Relaxed structures from a DFT study of N on C's site at the Si core of the basal 90° Shockley partial in SiC (P63mc)

They can include metastable forms and reference structures, such as a clean host or a free molecule. Learned potentials proposed many of the starting structures, and made any amorphous part.

The defect in the dipole's cell (C447NSi448, charge -1), relaxed in r2SCAN:
896
Lattice="19.5304 -20.1947 -1.4829 17.7455 20.1947 1.5496 0 0 12.3107" pbc="T T T"
C 7.013 -2.982 -0.083
Si 5.335 -2.255 -0.099
C 19.111 -17.969 -0.014
Si 20.905 -17.345 -0.022
C 15.694 -15.424 0.007
C 20.988 -15.449 -0.002
Si 17.464 -14.802 0.006
Si 22.778 -14.824 0.001
C 17.502 -12.907 0.021
C 22.817 -12.918 0.024
Si 15.736 -12.279 0.024
Si 21.043 -12.284 0.024
Si 26.39 -12.308 0.044
C 10.428 -10.422 0.028
C 15.736 -10.398 0.037
C 21.053 -10.388 0.039
C 26.4 -10.39 0.048
Si 13.962 -9.784 0.038
Si 19.272 -9.759 0.041
Si 24.62 -9.74 0.045
C 8.648 -7.957 0.006
Si 10.42 -7.362 0.039
C 31.815 -5.313 0.039
Si 6.936 -4.856 -0.031
Si 28.177 -4.553 0.045
C 33.743 -2.811 0.016
C 28.159 -2.563 0.034
Si 31.972 -2.14 0.015
C 13.94 -7.903 0.052
C 19.249 -7.863 0.055
C 24.616 -7.823 0.054
C 29.973 -7.817 0.053
Si 15.695 -7.261 0.058
Si 21.021 -7.228 0.057
Si 26.4 -7.166 0.056
C 10.412 -5.511 0.061
C 15.642 -5.376 0.079
C 20.965 -5.338 0.07
C 26.383 -5.245 0.062
Si 12.138 -4.822 0.082
Si 17.389 -4.728 0.078
Si 22.734 -4.688 0.071
C 12.082 -2.936 0.127
C 17.272 -2.835 0.096
C 22.609 -2.798 0.084
Si 15.478 -2.219 0.112
Si 20.784 -2.186 0.087
Si 26.212 -2.055 0.079
C 15.248 -0.334 0.138
C 20.555 -0.304 0.097
N 25.723 -0.221 0.115
Si 18.757 0.323 0.102
Si 24.001 0.371 0.095
Si 10.32 -2.409 0.154
Si 13.424 0.279 0.189
C 9.896 -0.575 0.45
C 8.31 -0.559 1.101
Si 7.891 -2.393 1.442
C 2.937 -0.318 1.424
Si 4.762 0.293 1.372
C 4.941 2.185 1.436
Si 6.779 2.77 1.44
Si 18.25 -17.332 1.528
C 23.66 -15.469 1.536
C 18.334 -15.439 1.542
Si 14.836 -14.778 1.549
Si 20.113 -14.811 1.541
Si 7.767 -7.356 1.539
C 7.78 -5.498 1.522
C 4.441 -2.877 1.452
Si 2.717 -2.214 1.459
Si 34.676 -2.183 1.55
C 34.897 -0.291 1.531
C 29.679 -0.183 1.491
Si 36.692 0.333 1.526
Si 31.435 0.383 1.523
C 31.597 2.276 1.544
Si 33.364 2.88 1.544
C 6.822 4.679 1.495
Si 10.429 10.447 1.543
C 15.801 12.31 1.535
C 21.101 12.281 1.535
Si 17.585 12.932 1.531
Si 22.872 12.883 1.536
Si 12.243 12.982 1.533
C 17.647 14.824 1.514
C 22.91 14.761 1.514
Si 14.101 15.489 1.516
Si 19.437 15.451 1.507
C 19.56 17.348 1.478
Si 17.815 17.996 1.485
C 14.86 -12.893 1.561
C 20.154 -12.911 1.559
C 25.49 -12.941 1.576
Si 13.091 -12.278 1.563
Si 18.384 -12.283 1.562
Si 23.714 -12.29 1.567
C 13.088 -10.409 1.573
C 18.389 -10.393 1.577
C 23.726 -10.384 1.58
Si 11.312 -9.813 1.57
Si 16.613 -9.767 1.579
Si 21.943 -9.75 1.581
Si 27.292 -9.737 1.59
C 11.301 -7.949 1.578
C 16.587 -7.876 1.595
C 21.929 -7.846 1.593
C 27.296 -7.809 1.593
Si 13.052 -7.302 1.593
Si 18.35 -7.243 1.597
Si 23.708 -7.201 1.595
Si 29.08 -7.156 1.59
C 13.017 -5.427 1.616
C 18.292 -5.355 1.613
C 23.666 -5.301 1.605
C 29.093 -5.222 1.583
Si 9.542 -4.921 1.601
Si 14.75 -4.754 1.622
Si 20.051 -4.712 1.613
Si 25.447 -4.628 1.601
Si 30.928 -4.649 1.576
C 14.648 -2.861 1.65
C 19.927 -2.821 1.626
C 31.007 -2.756 1.56
C 25.346 -2.72 1.609
Si 18.12 -2.201 1.634
Si 23.476 -2.152 1.623
Si 29.219 -2.017 1.562
C 17.909 -0.316 1.645
C 23.208 -0.279 1.631
Si 21.407 0.338 1.629
C 10.508 2.086 1.646
C 15.933 2.202 1.637
C 21.243 2.229 1.614
C 26.43 2.357 1.597
Si 12.301 2.771 1.641
Si 17.697 2.837 1.622
Si 22.987 2.87 1.613
Si 28.169 3.003 1.558
C 12.235 4.674 1.599
C 17.612 4.727 1.598
C 22.92 4.755 1.591
C 28.177 4.86 1.565
Si 8.627 5.292 1.56
Si 14.019 5.334 1.596
Si 19.378 5.364 1.592
Si 24.668 5.418 1.587
Si 29.947 5.44 1.563
C 8.637 7.224 1.553
C 13.991 7.242 1.574
C 19.338 7.257 1.575
C 24.643 7.292 1.575
C 29.954 7.314 1.572
Si 12.204 7.869 1.567
Si 17.558 7.88 1.572
Si 22.871 7.887 1.573
Si 28.179 7.912 1.573
C 12.206 9.782 1.551
C 17.55 9.771 1.555
C 22.857 9.762 1.56
Si 15.777 10.409 1.551
Si 21.09 10.393 1.554
Si 26.397 10.373 1.566
C 9.558 -3.09 1.664
Si 12.865 -2.261 1.674
Si 16.1 0.309 1.666
Si 26.71 0.499 1.687
C 12.574 -0.378 1.756
Si 10.703 0.185 1.889
Si 7.493 0.207 2.75
C 5.623 -0.36 2.882
Si 6.936 -4.856 3.046
C 7.013 -2.982 2.994
Si 5.335 -2.255 2.979
Si 2.078 0.321 2.974
Si 28.841 0.541 3.013
C 7.686 2.106 2.969
C 2.246 2.214 2.994
Si 4.058 2.828 2.984
Si 5.932 5.336 3.035
C 20.292 14.806 3.05
Si 22.072 15.42 3.044
Si 16.781 15.466 3.05
C 16.903 17.362 3.03
C 19.111 -17.969 3.065
Si 20.905 -17.344 3.056
C 15.695 -15.423 3.085
C 20.988 -15.449 3.076
Si 17.465 -14.802 3.084
Si 22.778 -14.824 3.079
C 17.502 -12.907 3.099
C 22.817 -12.918 3.101
Si 15.737 -12.278 3.102
Si 21.043 -12.284 3.101
Si 26.39 -12.308 3.122
C 10.428 -10.421 3.106
C 15.736 -10.397 3.115
C 21.053 -10.388 3.116
C 26.4 -10.39 3.126
Si 13.962 -9.783 3.116
Si 19.272 -9.759 3.119
Si 24.62 -9.74 3.122
C 8.648 -7.957 3.084
C 13.94 -7.903 3.13
C 19.25 -7.862 3.133
C 24.616 -7.823 3.132
C 29.973 -7.817 3.13
Si 10.42 -7.362 3.116
Si 15.695 -7.261 3.136
Si 21.022 -7.228 3.135
Si 26.4 -7.163 3.132
C 10.412 -5.511 3.139
C 20.966 -5.337 3.148
C 31.816 -5.314 3.116
C 26.383 -5.241 3.137
Si 22.736 -4.687 3.149
Si 28.184 -4.553 3.123
C 33.747 -2.812 3.093
C 28.174 -2.584 3.109
Si 31.978 -2.142 3.092
C 32.276 -0.262 3.062
Si 34.054 0.348 3.071
C 34.216 2.241 3.081
C 23.861 2.253 3.15
C 29.022 2.407 3.088
Si 9.544 2.695 3.137
Si 25.576 2.941 3.14
Si 30.773 2.941 3.086
C 9.528 4.629 3.116
C 14.933 4.711 3.14
C 20.273 4.736 3.133
C 25.548 4.814 3.123
C 30.82 4.819 3.099
Si 11.32 5.3 3.129
Si 16.708 5.354 3.133
Si 22.032 5.376 3.129
Si 27.302 5.455 3.107
C 11.31 7.224 3.108
C 16.67 7.253 3.114
C 21.995 7.263 3.113
C 27.294 7.32 3.11
Si 9.531 7.872 3.093
Si 14.884 7.875 3.11
Si 20.221 7.88 3.111
Si 25.52 7.903 3.112
C 9.537 9.795 3.082
C 14.882 9.774 3.093
C 20.208 9.765 3.095
C 25.511 9.767 3.106
Si 13.105 10.421 3.087
Si 18.439 10.403 3.091
Si 23.739 10.38 3.097
C 13.128 12.331 3.074
C 18.459 12.298 3.073
C 23.74 12.255 3.08
Si 14.921 12.947 3.071
Si 20.235 12.916 3.071
C 14.979 14.841 3.056
C 15.642 -5.377 3.156
Si 12.138 -4.822 3.159
Si 17.389 -4.728 3.156
C 12.082 -2.936 3.204
C 17.272 -2.836 3.173
C 22.616 -2.796 3.161
Si 10.32 -2.41 3.232
Si 15.478 -2.22 3.189
Si 20.789 -2.186 3.164
Si 26.22 -2.055 3.16
C 15.248 -0.334 3.215
C 20.568 -0.303 3.17
C 25.806 -0.227 3.198
Si 18.764 0.322 3.177
Si 24.041 0.361 3.181
C 13.242 2.171 3.192
C 18.6 2.215 3.162
Si 15.016 2.819 3.172
Si 20.354 2.849 3.153
Si 13.424 0.279 3.267
C 9.896 -0.575 3.528
C 8.31 -0.559 4.179
Si 4.762 0.293 4.45
C 4.441 -2.877 4.53
Si 7.891 -2.393 4.52
Si 2.717 -2.214 4.537
C 2.937 -0.318 4.502
C 29.685 -0.189 4.548
C 4.941 2.185 4.513
Si 6.779 2.77 4.518
C 18.017 19.892 4.545
Si 18.249 -17.333 4.607
C 23.66 -15.469 4.613
C 18.333 -15.44 4.62
Si 14.834 -14.78 4.626
Si 20.112 -14.811 4.619
C 14.859 -12.895 4.639
C 20.154 -12.911 4.637
Si 13.091 -12.278 4.641
Si 18.384 -12.283 4.64
Si 23.714 -12.29 4.645
Si 11.312 -9.813 4.648
Si 7.767 -7.356 4.616
C 7.78 -5.498 4.6
C 31.011 -2.758 4.637
Si 34.677 -2.183 4.628
Si 29.221 -2.028 4.628
C 34.898 -0.291 4.613
Si 36.693 0.333 4.606
Si 31.442 0.384 4.593
C 31.599 2.277 4.621
Si 33.366 2.881 4.622
Si 28.171 3.013 4.631
C 6.822 4.679 4.573
C 28.181 4.867 4.641
Si 8.627 5.292 4.637
Si 29.95 5.445 4.639
C 8.637 7.224 4.631
Si 12.204 7.869 4.645
Si 17.559 7.88 4.65
C 12.206 9.782 4.628
C 17.55 9.771 4.633
C 22.857 9.761 4.637
Si 10.429 10.447 4.621
Si 15.777 10.409 4.629
Si 21.09 10.393 4.632
Si 26.397 10.373 4.644
C 15.801 12.31 4.613
C 21.101 12.281 4.613
Si 17.585 12.932 4.609
Si 22.872 12.883 4.614
Si 12.243 12.981 4.611
C 17.647 14.824 4.592
C 22.91 14.761 4.591
Si 14.103 15.488 4.593
Si 19.437 15.451 4.584
C 19.56 17.348 4.556
Si 17.816 17.996 4.563
C 25.49 -12.941 4.654
C 13.088 -10.409 4.652
C 18.389 -10.393 4.655
C 23.726 -10.385 4.658
Si 16.613 -9.766 4.657
Si 21.943 -9.751 4.658
Si 27.292 -9.737 4.668
C 11.301 -7.949 4.656
C 16.587 -7.876 4.673
C 21.928 -7.848 4.671
C 27.296 -7.809 4.67
Si 13.052 -7.302 4.671
Si 18.351 -7.243 4.675
Si 23.707 -7.203 4.673
Si 29.08 -7.158 4.668
C 13.017 -5.427 4.694
C 18.292 -5.355 4.691
C 23.664 -5.306 4.683
C 29.095 -5.227 4.661
Si 9.542 -4.921 4.679
Si 14.75 -4.754 4.7
Si 20.052 -4.712 4.69
Si 30.929 -4.651 4.654
Si 25.445 -4.633 4.684
C 9.558 -3.09 4.742
C 14.648 -2.861 4.728
C 19.928 -2.82 4.702
C 25.347 -2.742 4.696
Si 18.121 -2.201 4.711
Si 23.487 -2.149 4.701
C 17.911 -0.316 4.719
C 23.202 -0.278 4.717
Si 16.101 0.309 4.742
Si 21.412 0.337 4.71
C 10.508 2.086 4.723
C 15.933 2.202 4.714
C 21.243 2.229 4.693
C 26.434 2.38 4.68
Si 12.302 2.771 4.719
Si 17.697 2.837 4.699
Si 22.988 2.869 4.688
C 12.235 4.674 4.677
C 17.612 4.726 4.675
C 22.92 4.756 4.669
Si 14.019 5.334 4.673
Si 19.379 5.364 4.669
Si 24.669 5.416 4.662
C 13.991 7.242 4.652
C 19.338 7.257 4.652
C 24.643 7.291 4.652
C 29.955 7.317 4.65
Si 22.871 7.887 4.65
Si 28.179 7.912 4.65
Si 12.866 -2.261 4.752
C 12.574 -0.378 4.834
Si 26.664 0.52 4.781
Si 10.703 0.185 4.966
Si 7.493 0.207 5.827
C 5.623 -0.36 5.959
Si 28.826 0.537 6.037
C 7.686 2.106 6.047
C 19.109 -17.969 6.143
Si 20.904 -17.345 6.134
Si 6.936 -4.856 6.124
C 7.013 -2.982 6.072
Si 5.335 -2.255 6.056
C 32.263 -0.261 6.141
Si 2.078 0.321 6.052
C 2.246 2.214 6.072
Si 4.058 2.828 6.061
Si 5.932 5.336 6.113
Si 14.921 12.947 6.149
Si 20.235 12.916 6.148
C 14.979 14.841 6.135
C 20.292 14.806 6.128
Si 22.072 15.42 6.122
Si 16.781 15.466 6.128
C 16.903 17.362 6.108
C 15.692 -15.425 6.163
C 20.988 -15.45 6.154
Si 17.463 -14.803 6.162
Si 22.778 -14.824 6.157
C 17.501 -12.908 6.177
C 22.817 -12.918 6.179
Si 15.736 -12.279 6.18
Si 21.043 -12.284 6.179
Si 26.39 -12.308 6.2
C 10.428 -10.422 6.184
C 15.736 -10.398 6.193
C 21.053 -10.389 6.194
C 26.4 -10.39 6.204
Si 13.962 -9.784 6.194
Si 19.272 -9.759 6.196
Si 24.62 -9.741 6.2
C 8.648 -7.957 6.161
C 13.94 -7.903 6.208
C 19.249 -7.863 6.211
C 24.616 -7.825 6.21
C 29.973 -7.818 6.208
Si 10.42 -7.362 6.194
Si 15.695 -7.261 6.214
Si 21.021 -7.228 6.212
Si 26.4 -7.166 6.211
C 10.412 -5.511 6.216
C 15.642 -5.376 6.234
C 20.965 -5.338 6.225
C 31.816 -5.314 6.195
C 26.384 -5.248 6.217
Si 12.138 -4.822 6.237
Si 17.39 -4.728 6.233
Si 22.736 -4.688 6.225
Si 28.182 -4.557 6.199
C 22.614 -2.797 6.236
C 33.745 -2.811 6.172
C 28.173 -2.589 6.182
Si 20.789 -2.185 6.24
Si 26.217 -2.059 6.239
Si 31.975 -2.143 6.17
C 20.558 -0.303 6.246
Si 34.047 0.348 6.151
C 18.598 2.215 6.239
C 34.214 2.24 6.16
C 23.861 2.255 6.228
C 29.011 2.398 6.161
Si 9.544 2.695 6.215
Si 15.016 2.819 6.249
Si 20.353 2.85 6.229
Si 25.575 2.948 6.22
Si 30.768 2.936 6.163
C 9.528 4.629 6.194
C 14.933 4.711 6.217
C 20.273 4.737 6.21
C 25.547 4.819 6.203
C 30.816 4.815 6.175
Si 11.32 5.3 6.207
Si 16.708 5.354 6.211
Si 22.032 5.376 6.205
Si 27.303 5.455 6.184
C 11.31 7.224 6.185
C 16.67 7.252 6.191
C 21.995 7.264 6.191
C 27.295 7.32 6.188
Si 9.531 7.872 6.171
Si 14.884 7.875 6.188
Si 20.221 7.88 6.188
Si 25.521 7.902 6.19
C 9.537 9.795 6.16
C 14.882 9.774 6.171
C 20.208 9.765 6.173
C 25.511 9.766 6.183
Si 13.105 10.421 6.165
Si 18.439 10.403 6.169
Si 23.739 10.38 6.174
C 13.127 12.331 6.152
C 18.459 12.298 6.151
C 23.74 12.255 6.157
C 12.082 -2.936 6.282
C 17.273 -2.835 6.25
Si 10.32 -2.41 6.309
Si 15.478 -2.219 6.267
C 15.249 -0.334 6.292
C 25.811 -0.222 6.31
Si 13.424 0.279 6.344
Si 18.761 0.322 6.254
Si 24.035 0.362 6.265
C 13.242 2.171 6.269
C 9.896 -0.575 6.606
C 8.31 -0.559 7.257
Si 4.762 0.293 7.528
C 4.441 -2.877 7.608
Si 7.891 -2.393 7.597
Si 2.717 -2.214 7.615
C 2.937 -0.318 7.58
C 29.637 -0.182 7.618
C 4.942 2.185 7.591
Si 6.779 2.77 7.596
C 19.56 17.348 7.634
Si 17.815 17.996 7.642
C 18.016 19.892 7.625
Si 18.246 -17.334 7.684
C 23.66 -15.469 7.691
C 18.331 -15.441 7.698
Si 14.831 -14.783 7.704
Si 20.111 -14.812 7.697
C 14.857 -12.897 7.717
C 20.153 -12.912 7.715
C 25.49 -12.941 7.732
Si 13.09 -12.28 7.719
Si 18.383 -12.284 7.718
Si 23.714 -12.29 7.723
C 13.087 -10.411 7.73
C 18.389 -10.394 7.732
C 23.726 -10.385 7.736
Si 11.312 -9.814 7.726
Si 16.612 -9.767 7.735
Si 21.942 -9.751 7.736
Si 27.292 -9.737 7.746
C 11.301 -7.95 7.734
C 21.927 -7.848 7.749
C 27.296 -7.81 7.749
Si 7.767 -7.356 7.694
Si 13.052 -7.302 7.748
Si 29.08 -7.157 7.746
C 7.78 -5.498 7.677
C 29.093 -5.226 7.74
Si 30.926 -4.65 7.732
C 31.003 -2.754 7.715
Si 34.674 -2.183 7.707
Si 29.209 -2.028 7.702
C 34.892 -0.29 7.691
Si 36.689 0.333 7.684
Si 31.414 0.384 7.668
C 31.591 2.275 7.699
Si 33.36 2.879 7.7
Si 28.166 3.004 7.711
C 6.822 4.679 7.65
C 22.918 4.757 7.747
C 28.179 4.86 7.718
Si 8.627 5.292 7.715
Si 19.379 5.364 7.747
Si 24.667 5.417 7.74
Si 29.948 5.441 7.717
C 8.637 7.224 7.709
C 13.991 7.242 7.729
C 19.338 7.257 7.73
C 24.643 7.292 7.731
C 29.954 7.315 7.727
Si 12.204 7.869 7.722
Si 17.559 7.88 7.727
Si 22.871 7.887 7.728
Si 28.179 7.911 7.728
C 12.206 9.782 7.706
C 17.55 9.771 7.711
C 22.857 9.761 7.715
Si 10.429 10.447 7.699
Si 15.777 10.409 7.707
Si 21.09 10.393 7.709
Si 26.397 10.372 7.722
C 15.801 12.31 7.691
C 21.101 12.281 7.691
Si 17.585 12.932 7.687
Si 22.872 12.883 7.691
Si 12.243 12.981 7.689
C 17.647 14.824 7.67
C 22.91 14.761 7.669
Si 14.102 15.489 7.671
Si 19.437 15.451 7.662
C 16.587 -7.876 7.75
Si 18.35 -7.243 7.752
Si 23.706 -7.203 7.75
C 13.017 -5.427 7.772
C 18.292 -5.355 7.768
C 23.662 -5.307 7.761
Si 9.542 -4.921 7.757
Si 14.75 -4.754 7.777
Si 20.051 -4.712 7.767
Si 25.443 -4.635 7.76
C 9.558 -3.09 7.82
C 14.649 -2.86 7.805
C 19.928 -2.82 7.779
C 25.341 -2.744 7.776
Si 12.866 -2.261 7.83
Si 18.121 -2.201 7.788
Si 23.48 -2.149 7.776
C 17.909 -0.316 7.798
C 23.182 -0.279 7.794
Si 16.1 0.309 7.82
Si 21.4 0.337 7.784
C 10.508 2.086 7.801
C 15.933 2.202 7.792
C 21.239 2.229 7.77
C 26.427 2.378 7.765
Si 12.302 2.771 7.796
Si 17.697 2.837 7.776
Si 22.984 2.871 7.762
C 12.236 4.674 7.754
C 17.612 4.726 7.753
Si 14.019 5.334 7.751
C 12.574 -0.378 7.911
Si 26.62 0.517 7.909
Si 10.704 0.185 8.044
Si 7.493 0.207 8.905
C 5.623 -0.36 9.037
C 7.013 -2.982 9.15
Si 5.336 -2.255 9.134
Si 2.078 0.321 9.129
Si 28.791 0.533 9.148
C 7.686 2.106 9.125
C 2.246 2.214 9.15
Si 4.058 2.828 9.139
C 19.109 -17.969 9.219
Si 20.904 -17.345 9.211
C 15.691 -15.426 9.241
C 20.987 -15.45 9.232
Si 17.462 -14.803 9.24
Si 22.778 -14.824 9.234
C 8.648 -7.957 9.239
Si 6.936 -4.856 9.201
C 33.74 -2.81 9.25
Si 31.968 -2.142 9.248
C 32.242 -0.26 9.218
Si 34.036 0.348 9.227
C 34.21 2.24 9.237
C 29.004 2.392 9.242
Si 30.762 2.932 9.242
Si 5.932 5.336 9.191
Si 9.531 7.872 9.248
C 9.537 9.795 9.238
C 14.882 9.774 9.248
Si 13.105 10.421 9.243
Si 18.439 10.403 9.246
C 13.127 12.332 9.23
C 18.459 12.298 9.229
C 23.74 12.255 9.235
Si 14.921 12.947 9.227
Si 20.235 12.916 9.226
C 14.979 14.842 9.213
C 20.292 14.806 9.205
Si 22.072 15.42 9.2
Si 16.78 15.466 9.206
C 16.902 17.363 9.186
C 17.501 -12.908 9.254
C 22.817 -12.918 9.257
Si 15.735 -12.281 9.258
Si 21.043 -12.284 9.257
Si 26.39 -12.308 9.277
C 10.428 -10.423 9.261
C 15.736 -10.399 9.271
C 21.053 -10.389 9.272
C 26.4 -10.39 9.282
Si 13.962 -9.784 9.271
Si 19.272 -9.759 9.274
Si 24.62 -9.741 9.278
C 13.94 -7.904 9.285
C 19.249 -7.863 9.289
C 24.616 -7.824 9.287
C 29.972 -7.817 9.287
Si 10.42 -7.362 9.272
Si 15.695 -7.261 9.292
Si 21.021 -7.228 9.29
Si 26.399 -7.165 9.29
C 10.412 -5.511 9.294
C 15.642 -5.376 9.312
C 20.965 -5.337 9.303
C 31.814 -5.313 9.273
C 26.381 -5.243 9.297
Si 12.138 -4.822 9.315
Si 17.39 -4.728 9.311
Si 22.735 -4.688 9.302
Si 28.179 -4.553 9.277
C 17.272 -2.835 9.328
C 22.611 -2.797 9.314
C 28.165 -2.583 9.262
Si 15.478 -2.219 9.344
Si 20.785 -2.185 9.318
Si 26.208 -2.058 9.313
C 20.557 -0.303 9.327
Si 18.758 0.323 9.333
Si 24.003 0.363 9.338
C 13.242 2.172 9.347
C 18.598 2.215 9.317
C 23.852 2.255 9.305
Si 9.544 2.695 9.293
Si 15.016 2.819 9.327
Si 20.352 2.85 9.307
Si 25.566 2.949 9.3
C 9.528 4.629 9.272
C 14.933 4.711 9.295
C 20.272 4.737 9.289
C 25.544 4.818 9.283
C 30.813 4.811 9.254
Si 11.32 5.3 9.284
Si 16.708 5.354 9.288
Si 22.031 5.376 9.283
Si 27.302 5.45 9.263
C 11.31 7.224 9.263
C 16.67 7.253 9.269
C 21.995 7.264 9.269
C 27.294 7.316 9.266
Si 14.884 7.875 9.265
Si 20.22 7.881 9.266
Si 25.521 7.902 9.268
C 20.208 9.765 9.251
C 25.511 9.766 9.261
Si 23.739 10.38 9.252
C 12.083 -2.936 9.359
Si 10.32 -2.409 9.387
C 15.249 -0.334 9.37
C 25.751 -0.231 9.401
Si 13.424 0.279 9.422
C 9.896 -0.575 9.683
C 8.31 -0.559 10.334
Si 4.762 0.293 10.605
C 4.441 -2.877 10.685
Si 7.891 -2.393 10.675
Si 2.717 -2.214 10.692
C 2.937 -0.318 10.657
C 29.628 -0.178 10.725
C 4.942 2.185 10.669
Si 6.779 2.77 10.673
C 6.822 4.679 10.728
C 17.647 14.824 10.747
C 22.91 14.761 10.747
Si 14.1 15.49 10.749
Si 19.437 15.451 10.74
C 19.56 17.348 10.712
Si 17.815 17.996 10.719
C 18.016 19.892 10.701
Si 18.248 -17.333 10.761
C 23.66 -15.469 10.769
C 18.333 -15.44 10.775
Si 14.83 -14.785 10.782
Si 20.112 -14.811 10.774
C 14.856 -12.898 10.794
C 20.153 -12.911 10.792
C 25.49 -12.941 10.809
Si 13.089 -12.28 10.796
Si 18.383 -12.283 10.795
Si 23.714 -12.29 10.8
C 13.087 -10.411 10.806
C 18.389 -10.394 10.81
C 23.726 -10.384 10.813
Si 11.312 -9.814 10.803
Si 16.613 -9.767 10.812
Si 21.943 -9.75 10.813
Si 27.292 -9.738 10.823
C 11.301 -7.95 10.811
C 16.587 -7.876 10.828
C 21.928 -7.847 10.826
C 27.296 -7.81 10.827
Si 7.767 -7.356 10.772
Si 13.052 -7.302 10.826
Si 18.35 -7.243 10.83
Si 23.707 -7.202 10.828
Si 29.079 -7.156 10.824
C 7.78 -5.498 10.755
C 13.017 -5.427 10.849
C 18.292 -5.355 10.846
C 23.664 -5.302 10.839
C 29.091 -5.221 10.818
Si 9.542 -4.921 10.834
Si 20.051 -4.712 10.845
Si 25.445 -4.631 10.842
Si 30.926 -4.648 10.81
C 30.999 -2.753 10.795
Si 34.673 -2.183 10.783
Si 29.206 -2.019 10.782
C 34.891 -0.291 10.764
Si 36.689 0.333 10.759
Si 31.407 0.383 10.758
C 21.24 2.229 10.849
C 31.589 2.273 10.778
C 26.417 2.361 10.843
Si 22.983 2.872 10.839
Si 33.358 2.878 10.779
Si 28.162 2.991 10.794
C 12.236 4.674 10.832
C 17.612 4.727 10.831
C 22.918 4.756 10.826
C 28.175 4.851 10.798
Si 8.627 5.292 10.793
Si 14.019 5.334 10.829
Si 19.378 5.364 10.825
Si 24.666 5.418 10.819
Si 29.944 5.436 10.796
C 8.637 7.224 10.786
C 13.991 7.242 10.807
C 19.338 7.257 10.808
C 24.642 7.292 10.809
C 29.953 7.311 10.805
Si 12.204 7.869 10.8
Si 17.558 7.88 10.805
Si 22.87 7.887 10.806
Si 28.179 7.91 10.806
C 12.206 9.782 10.784
C 17.55 9.771 10.788
C 22.857 9.761 10.793
Si 10.429 10.448 10.777
Si 15.777 10.409 10.784
Si 21.09 10.393 10.787
Si 26.397 10.372 10.799
C 15.801 12.31 10.768
C 21.101 12.281 10.768
Si 17.585 12.932 10.765
Si 22.872 12.883 10.769
Si 12.242 12.982 10.767
Si 14.75 -4.754 10.855
C 9.558 -3.09 10.897
C 14.649 -2.86 10.883
C 19.927 -2.82 10.858
C 25.34 -2.725 10.862
Si 12.866 -2.261 10.907
Si 18.12 -2.201 10.867
Si 23.469 -2.152 10.854
C 17.908 -0.316 10.877
C 23.181 -0.281 10.88
Si 16.099 0.309 10.899
Si 21.393 0.337 10.868
Si 26.627 0.497 10.93
C 10.508 2.086 10.879
C 15.932 2.202 10.87
Si 12.302 2.771 10.874
Si 17.696 2.837 10.854
C 12.574 -0.378 10.989
Si 10.704 0.185 11.121
Si 7.493 0.207 11.983
C 5.623 -0.36 12.115
Si 2.078 0.321 12.206
C 7.686 2.106 12.202
C 2.246 2.214 12.227
Si 4.058 2.828 12.216
C 32.259 -0.26 12.293
Si 34.045 0.348 12.303
Si 28.764 0.507 12.279
C 34.213 2.24 12.314
C 28.999 2.377 12.324
Si 30.758 2.924 12.32
C 9.528 4.629 12.349
C 30.81 4.806 12.332
Si 5.932 5.336 12.268
Si 27.303 5.452 12.341
C 11.31 7.224 12.341
C 16.67 7.253 12.347
C 21.995 7.264 12.347
C 27.294 7.318 12.343
Si 9.531 7.872 12.326
Si 14.884 7.875 12.343
Si 20.22 7.881 12.344
Si 25.52 7.902 12.346
C 9.537 9.795 12.315
C 14.882 9.774 12.326
C 20.208 9.765 12.328
C 25.511 9.766 12.339
Si 13.105 10.422 12.321
Si 18.439 10.403 12.324
Si 23.739 10.38 12.33
C 13.127 12.332 12.307
C 18.459 12.298 12.306
C 23.74 12.255 12.313
Si 14.921 12.948 12.304
Si 20.235 12.916 12.304
C 14.979 14.842 12.289
C 20.292 14.806 12.283
Si 22.072 15.42 12.277
Si 16.78 15.466 12.283
C 16.901 17.363 12.263
C 13.242 2.172 12.425
C 18.598 2.215 12.396
C 23.864 2.25 12.382
Si 9.544 2.695 12.37
Si 15.016 2.819 12.405
Si 20.352 2.851 12.386
Si 25.575 2.953 12.378
C 14.933 4.711 12.373
C 20.272 4.737 12.367
C 25.545 4.819 12.36
Si 11.32 5.3 12.362
Si 16.708 5.354 12.366
Si 22.031 5.377 12.362
C 18.016 19.892 13.777
